First-principles data

We ran r2SCAN+rVV10 on the reaction SiH3Cl(g) → SiH3* + Cl* (dissociative adsorption) at two top atoms that surface each other across a trough (bare Si and bare Si) on otherwise H-passivated Si(110) surface (surface supercell of 1.25 nm²) (remark: this method missed its lab check on barriers) and found that its surface reaction barrier from the adsorbed reactant, E_act is 0.42 eV, its ETS − E(separated reactants) is 0.17 eV, its backward reaction barrier is 2.51 eV and its energetic span of the reaction path (largest rise from any state to a later one) is 0.42 eV.
When the reaction O-Hf(NEtMe)3* + MeNH2 → O-Hf(NHMe)(NEtMe)2* + HNEtMe (co-reactant's ligand exchange; following O-H* + Hf(NEtMe)4 → O-Hf(NEtMe)3* + HNEtMe; the grafted Hf is bonded to one O and one OH of the surface) on α-cristobalite SiO2(101) with 4.9 single silanols per nm² (1.63 nm² cell) is calculated with ωB97M-V//r2SCAN+rVV10 (remark: r2SCAN+rVV10 missed its lab check on barriers; a barrierless path may exist; a lower path may exist), the surface reaction barrier from the adsorbed reactant, E_act is 1.16 eV and the ETS − E(separated reactants) is 0.42 eV.